| Crystal | Space group | System | Functional | Remark | Result |
|---|---|---|---|---|---|
| TaHfZr2C2N2 | C2/m | on the lattice of Ti2HfTaC2N2 | HSE12s | - | calculated band gap Eg 0.0 eV |
| C20H18 | C2 | at 1.5 GPa | r2SCAN+D3(BJ) | - | calculated band gap Eg 2.9 eV |
| HT-TiPtGe | Pnma | - | optB88-vdW | - | calculated band gap Eg 0.0 eV |
| ScHf3C2S2 | P3m1 | - | DFT-r2SCAN | - | near-Fermi-level density of states (DOS, window half-width ≈ 0.2 eV) 0.310 states/eV per atom |
| Al6CoWTi | P2 | - | PET-OMat-S (machine-learned potential) | without LO-TO splitting | highest-frequency Γ mode without LO–TO splitting 408 cm-1 |
| Al8Ru2W | C2/m | - | optPBE-vdW | - | near-Fermi-level density of states (DOS, window half-width ≈ 0.4 eV) 0.436 states/eV per atom |
| ZrNb2Si2C5 | P3m1 | P3m1 order with 40% unlike pairs | DFT-PBEsol | - | near-Fermi-level density of states (DOS, window half-width ≈ 0.4 eV) 0.311 states/eV per atom; ΔE relative to the P3m1 ordered structure (20% unlike pairs) 52.61 meV per atom |
| C2H6Se6 | P21/c | -0.5% uniaxial strain along [010] | HSE06+D3 | - | electron effective mass 1.79 mₑ |